Calculated properties

transition-state theory on optB88-vdW//r²SCAN+rVV10 gives the reaction MoO2Cl2 → MoO2Cl* + Cl* at a full inhibitor layer of butylphosphonic acid (bound by BuPO3H2 + OH* → PC4H10O3* + H2O; 3.3 per nm²), less one molecule per cell, on a-HfO2 slab with 6.7 surface OH per nm² (1.19 nm² supercell, gas pressure 10 Pa) (remark: not checked against measurements; one patch of a glass that a learned potential made; the product can fall back, so it assumes a further step that takes 1 s; with estimated vibrations) a log10 of the net turnover frequency in s⁻¹ at 250 °C, neglecting competing reactions of -4.1, a log10 of the net turnover frequency in s⁻¹ at 400 °C, neglecting competing reactions of -6.3 and a log10 of the net turnover frequency in s⁻¹ at 550 °C, neglecting competing reactions of -7.6. transition-state theory on HSE06-D3(BJ)//r²SCAN+rVV10 gives the reaction N-H* + MoCp2H2 → N-MoH(C5H5)2* + H2 (MoCp2H2 = bis(cyclopentadienyl)dihydridomolybdenum) at a full inhibitor layer of acetylacetone (enol) (bound by Hacac + NH2* → C5H7O2* + NH3; 3.4 per nm²) on amorphous Si3N4 with 4.3 NH2 and 4.3 NH per nm² (1.16 nm² cell, gas at 10 Pa) (remark: not checked against measurements; from a constrained structure, not a true saddle; its edge-sharing tetrahedra may be unusually reactive; its electronic state is in doubt; one patch of a glass that a learned potential made; the final products' energy is unknown; the slab has a lower form; with estimated vibrations) a log10 of the net turnover frequency in s⁻¹ at 150 °C, neglecting competing reactions of -73.0, a log10 of the net turnover frequency in s⁻¹ at 250 °C, neglecting competing reactions of -59.4 and a log10 of the net turnover frequency in s⁻¹ at 350 °C, neglecting competing reactions of -50.1. transition-state theory on r²SCAN+rVV10 gives the reaction HCOOH → O2CH* + H* (by O-H scission, opening one of the surface's Si-O bonds) on amorphous SiO2 with 4.1 OH per nm² (1.45 nm² cell, gas at 10 Pa) (remark: this method missed its lab check on sticking probabilities; a lower path may exist; one patch of a glass that a learned potential made; the product can fall back, so it assumes a further step that takes 1 s; the slab has a lower form; with estimated vibrations) a log10 of the net turnover frequency in s⁻¹ at 150 °C, neglecting competing reactions of -4.9, a log10 of the net turnover frequency in s⁻¹ at 250 °C, neglecting competing reactions of -4.5, a log10 of the net turnover frequency in s⁻¹ at 350 °C, neglecting competing reactions of -5.9 and a log10 of the net turnover frequency in s⁻¹ at 450 °C, neglecting competing reactions of -7.1. transition-state theory on r²SCAN+rVV10 predicts that the reaction CCTBA → Co2(CO)5(C6H10)* + CO* (CCTBA = dicobalt hexacarbonyl tert-butylacetylene) on clean (0001) facet of Ru (1.01 nm² supercell, gas pressure 10 Pa) (remark: this method missed its lab check on sticking probabilities; a lower path may exist; other bonds change too; the adsorbed molecule has a nearly broken bond; the product can fall back, so it assumes a further step that takes 1 s; with estimated vibrations) has a log10 of the net turnover frequency in s⁻¹ at 150 °C, neglecting competing reactions of 4.1, a log10 of the net turnover frequency in s⁻¹ at 250 °C, neglecting competing reactions of 3.8, a log10 of the net turnover frequency in s⁻¹ at 350 °C, neglecting competing reactions of 3.4 and a log10 of the net turnover frequency in s⁻¹ at 450 °C, neglecting competing reactions of 3.1. transition-state theory on r²SCAN+rVV10 predicts that the reaction [C5H7O2]* + Ru(C6H6)(chd) → [C5H7O2]Ru(C6H6)* + chd (Ru(C6H6)(chd) = (benzene)(1,3-cyclohexadiene)ruthenium) at a full inhibitor layer of acetylacetone (enol) (bound by Hacac → C5H7O2* + ½ H2; 3.4 per nm²), less one molecule per cell, on pristine TiN(100) (1.78 nm² supercell, gas pressure 10 Pa) (remark: not checked against measurements; a higher saddle may lie on the way; a spectator ligand has slipped on or left its metal; from a constrained structure, not a true saddle; its electronic state is in doubt; the separated products may be too high; with estimated vibrations) has a log10 of the net turnover frequency in s⁻¹ at 150 °C, neglecting competing reactions of -31.3, a log10 of the net turnover frequency in s⁻¹ at 250 °C, neglecting competing reactions of -25.5 and a log10 of the net turnover frequency in s⁻¹ at 350 °C, neglecting competing reactions of -21.6. transition-state theory on optB88-vdW//r²SCAN+rVV10 predicts that the reaction O-H* + AlMe2(OiPr) → O-AlMe2* + iPrOH (AlMe2(OiPr) = isopropoxodimethylaluminium) at a full inhibitor layer of bis(dimethylamino)dimethylsilane (bound by SiMe2(NMe2)2 + H* → SiC4H12N* + C2H7N; 1.8 per nm²) on a-Al2O3 slab with 7.2 surface OH per nm² (1.11 nm² supercell, gas pressure 10 Pa) (remark: not checked against measurements; one patch of a glass that a learned potential made; the slab has a lower form; with estimated vibrations) has a log10 of the net turnover frequency in s⁻¹ at 150 °C, neglecting competing reactions of -3.0, a log10 of the net turnover frequency in s⁻¹ at 250 °C, neglecting competing reactions of 0.4 and a log10 of the net turnover frequency in s⁻¹ at 350 °C, neglecting competing reactions of 1.4. transition-state theory on optB88-vdW//r²SCAN+rVV10 predicts that the reaction Mo(NtBu)2(NMe2)2 → Mo(NtBu)2(NMe2)* + NMe2* (Mo(NtBu)2(NMe2)2 = bis(tert-butylimido)bis(dimethylamido)molybdenum) at a full inhibitor layer of bis(dimethylamino)dimethylsilane (bound by SiMe2(NMe2)2 → SiC4H12N* + C2H6N*; 1.3 per nm²) on clean (110) facet of W (1.48 nm² supercell, gas pressure 10 Pa) (remark: not checked against measurements; a product has no bond to the surface, and might desorb; the inhibitors move aside, over an unknown barrier; with estimated vibrations) has a log10 of the net turnover frequency in s⁻¹ at 150 °C, neglecting competing reactions of -36.4, a log10 of the net turnover frequency in s⁻¹ at 250 °C, neglecting competing reactions of -30.7 and a log10 of the net turnover frequency in s⁻¹ at 350 °C, neglecting competing reactions of -26.8. transition-state theory on rev-vdW-DF2//r²SCAN+rVV10 predicts that the reaction aniline → NHPh* + H* (by N-H scission, on the surface's metal atoms) on 0.50 ML O/Mo(110) in the (2×1) phase (3-fold hollow sites) (1.12 nm² supercell, gas pressure 10 Pa) (remark: this method missed its lab check on sticking probabilities; assumes that the H is carried off) has a log10 of the net turnover frequency in s⁻¹ at 150 °C, neglecting competing reactions of 1.1, a log10 of the net turnover frequency in s⁻¹ at 250 °C, neglecting competing reactions of 0.8, a log10 of the net turnover frequency in s⁻¹ at 350 °C, neglecting competing reactions of 0.5 and a log10 of the net turnover frequency in s⁻¹ at 450 °C, neglecting competing reactions of 0.3.